## ZrSi2 [Cmcm], Zr on Si's site paired with one Si vacancy
PBEsol + transition-state theory with r2SCAN vibrations results
remark: the same calculation in r2SCAN missed its lab check on diffusion in compounds
log10 of the defect's own diffusion coefficient in cm²/s at 300 °C (along c): -19.8

## the Si adatom on Hf/Si-terminated FeB-type HfSi(110), ideal cut
RPBE + transition-state theory with r2SCAN vibrations results
remark: the same calculation in r2SCAN missed its lab check on pure metals' adatoms; another, rearranged cut of this plane is lower; this ideal face wouldn't be stable in equilibrium
log10 of the defect's own diffusion coefficient in cm²/s at 300 °C (along [001]): -12.7

## Rh vacancy on Si-terminated B20 RhSi(110), bulk-truncated surface, most stable termination
r2SCAN + transition-state theory with r2SCAN vibrations results
remark: this method missed its lab check on pure metals' adatoms; a lower path may exist
log10 of the defect's own diffusion coefficient in cm²/s at 300 °C (across [001]): -19.5
log10 of the surface mass-transport diffusivity δD in cm³/s at 100 °C (across [001], stoichiometric crystal): -47.5
log10 of the surface mass-transport diffusivity δD in cm³/s at 300 °C (across [001], stoichiometric crystal): -33.8
log10 of the surface mass-transport diffusivity δD in cm³/s at 400 °C (across [001], stoichiometric crystal): -30.0

## the Si adatom on Ru/Si-terminated Pnma Ru2Si(010), ideal cut
RPBE + transition-state theory with r2SCAN vibrations results
remark: the same calculation in r2SCAN missed its lab check on pure metals' adatoms; this ideal face wouldn't be stable in equilibrium
log10 of the defect's own diffusion coefficient in cm²/s at 300 °C (across [100]): -13.9

## Si vacancy on the Si-terminated C49-HfSi2(021) surface, bulk-terminated surface
PBEsol + transition-state theory with r2SCAN vibrations results
remark: the same calculation in r2SCAN missed its lab check on pure metals' adatoms; another, rearranged cut of this plane is lower; this ideal face wouldn't be stable in equilibrium
log10 of the defect's own diffusion coefficient in cm²/s at 300 °C (along [100]): -10.9
log10 of the surface mass-transport diffusivity δD in cm³/s at 100 °C (along [100], stoichiometric crystal): -32.4
log10 of the surface mass-transport diffusivity δD in cm³/s at 300 °C (along [100], stoichiometric crystal): -24.5
log10 of the surface mass-transport diffusivity δD in cm³/s at 400 °C (along [100], stoichiometric crystal): -22.3

## LuSi [#63], V(Si)
r2SCAN + transition-state theory with r2SCAN vibrations results
remark: this method missed its lab check on diffusion in compounds; a lower path may exist
log10 of the defect's own diffusion coefficient in cm²/s at 300 °C (along a): -36.9

## ruthenium adatom on the mixed aluminum–ruthenium termination of Os2Al3-type Ru2Al3(112), bulk-truncated surface, most stable termination
RPBE + transition-state theory with r2SCAN vibrations results
remark: the same calculation in r2SCAN missed its lab check on pure metals' adatoms; a lower path may exist; uses lower magnetic states in which it wasn't relaxed; this ideal face wouldn't be stable in equilibrium
log10 of the defect's own diffusion coefficient in cm²/s at 300 °C (across [-110]): -16.1
log10 of the surface mass-transport diffusivity δD in cm³/s at 100 °C (across [-110], stoichiometric crystal): -45.2
log10 of the surface mass-transport diffusivity δD in cm³/s at 300 °C (across [-110], stoichiometric crystal): -32.7
log10 of the surface mass-transport diffusivity δD in cm³/s at 400 °C (across [-110], stoichiometric crystal): -29.3

## Al6Re [#63], V(Al)
PBEsol + transition-state theory with r2SCAN vibrations results
remark: the same calculation in r2SCAN missed its lab check on diffusion in compounds
log10 of the defect's own diffusion coefficient in cm²/s at 300 °C (along a): -8.9

## vacant Mo site on the (110) facet of bcc Mo, bulk-terminated surface
RPBE + transition-state theory with r2SCAN vibrations results
remark: the same calculation in r2SCAN missed its lab check on pure metals' adatoms
log10 of the defect's own diffusion coefficient in cm²/s at 300 °C (along [001]): -12.2
log10 of the surface mass-transport diffusivity δD in cm³/s at 100 °C (along [001]): -43.7
log10 of the surface mass-transport diffusivity δD in cm³/s at 300 °C (along [001]): -31.4
log10 of the surface mass-transport diffusivity δD in cm³/s at 400 °C (along [001]): -28.0

## ScAl [#221], V_Sc–V_Al complex
PBEsol + transition-state theory with r2SCAN vibrations results
remark: the same calculation in r2SCAN missed its lab check on diffusion in compounds
log10 of the defect's own diffusion coefficient in cm²/s at 300 °C: -12.3

## Ni(ads) on the MnP-type NiSi(101) surface (Si termination), lowest-energy surface reconstruction found within the (1×1) cell
r2SCAN + transition-state theory with r2SCAN vibrations results
remark: this method missed its lab check on pure metals' adatoms; may depend on the cell's size; this form of the face wouldn't be stable in equilibrium
log10 of the defect's own diffusion coefficient in cm²/s at 300 °C (along [010]): -8.0
log10 of the surface mass-transport diffusivity δD in cm³/s at 100 °C (along [010], stoichiometric crystal): -22.1
log10 of the surface mass-transport diffusivity δD in cm³/s at 300 °C (along [010], stoichiometric crystal): -18.3
log10 of the surface mass-transport diffusivity δD in cm³/s at 400 °C (along [010], stoichiometric crystal): -17.3

## OsAl [#221], aluminum-on-osmium-site plus osmium monovacancy pair
RPBE + transition-state theory with r2SCAN vibrations results
remark: the same calculation in r2SCAN missed its lab check on diffusion in compounds; uses lower magnetic states in which it wasn't relaxed
log10 of the defect's own diffusion coefficient in cm²/s at 300 °C: -24.8